Within r2SCAN on r2SCAN+rVV10 geometries, intact adsorbed InMe3 on Mo(110), with half a layer of O in threefold hollows (2×1) (coverage 0.89 per nm²) (remark: at best metastable, as a reacted form is lower) is found to have a work function with the adsorbate of 4.94 eV.